Calculated properties

densified vitreous SiO₂, one NH3 molecule | r2SCAN on r2SCAN+rVV10 geometries (remark: not checked against measurements; the glass is a bond-switching model; in some cells a lower path may be missing, or one of the path's saddles is unconfirmed, so the barrier may be too low) | median permeation activation energy EP (5 cells, maximum along the most favorable pathway through the glass, measured from the free gas): 1.21 eV | median migration energy Em of 5 model cells (deepest site to the peak of the lowest-barrier path across the glass): 1.56 eV